DFT results

compound & space group & case & experiment & functional & remark & result \\
\hline
CsRbAu2O4 & Amm2 & under 2 GPa & - & HSE & without LO-TO splitting & highest Γ-point phonon frequency 642 cm⁻¹ \\
beta-Si3N4 & - & [0001], [1-100] shear strain component = +2.25% & - & r²SCAN & - & E_strain 1.797 meV atom⁻¹; shear stress 2.460 GPa \\
Ru3Ir & Pmm2 & - & - & OFR2 & - & E_form -0.05 eV/atom \\
RhCu3 & Cmmm & - & - & GGA-PBEsol & - & lowest ω_opt(Γ) (< 0 if imaginary) 93.15 cm⁻¹; dimensionless electron–phonon coupling λ_el-ph 0.264; 300 K electron mean free path 10.70 nm \\
ZrSe3 & P21/m & - & optical gap 1.25 eV (ZrSe3 type) & HSE03+SOC & - & computed band gap 0.80 eV \\
AgInAt4 & I-4 & +1.6% biaxial strain in the (001) plane & - & GGA-PBEsol & - & lowest ω_opt(Γ) (< 0 if imaginary) 19.37 cm⁻¹ \\
Rb2MgSiSe4 & I-42m & - & - & GGA-PBEsol & - & G_VRH 12.21 GPa; Young's modulus E in the Hill approximation 31.19 GPa; elastic stiffness coefficient c11 41.41 GPa; elastic stiffness coefficient c12 11.37 GPa; elastic stiffness coefficient c13 9.03 GPa \\
Ga2C & P63/mmc & - & - & r²SCAN+SOC & - & E_form 0.41 eV/atom \\
Cu3Ag3Al2 & P-62m & - & - & GGA-PBEsol & - & B_0 128 GPa \\
Sn3C & P-3m1 & - & - & GGA-PBEsol & - & E_form 0.52 eV/atom \\
IrRu2 & I4/mmm & with the lattice vectors of IrPt2 & - & r²SCAN & - & density of states within about 0.2 eV of the Fermi energy 1.042 states/eV per atom; Fermi-surface average of v_F 5.412 10⁵ m/s; Drude plasma energy ħω_p averaged over directions 8.560 eV; basal-plane Drude plasma energy ħω_p 8.852 eV; Drude ħω_p (c-axis component) 7.944 eV; directionally averaged resistivity–mean free path product 4.835 10⁻¹⁶ Ω m² \\
GaB2P3 & Imm2 & - & - & MS-PBEl & - & computed band gap 0.85 eV \\
ordered Mg0.25Cd0.75S & P3m1 & +3% strain along [0001], no Poisson relaxation & - & GGA-PBEsol & doubtful & average high-frequency dielectric constant 5.649; zero-frequency electronic refractive index (directional average) 2.377 \\
TiSnS4 & P3m1 & (0001) biaxial strain, ε_∥ = -3%, ε_⊥ = 0 & - & r²SCAN+D3(BJ) & without LO-TO splitting & highest Γ-point phonon frequency 405 cm⁻¹ \\
SrMgSe2 & R-3m & - & - & GGA-PBEsol & - & hole effective mass m_h* harmonically averaged over directions 0.353 m_0; G_VRH 30.36 GPa; Young's modulus E in the Hill approximation 76.67 GPa; elastic stiffness coefficient c11 89.92 GPa; elastic stiffness coefficient c12 35.12 GPa \\
CaAgRhH6 & F-43m & -1.5% axial strain in the [001] direction & - & vdW-DF2 & - & computed band gap 2.51 eV \\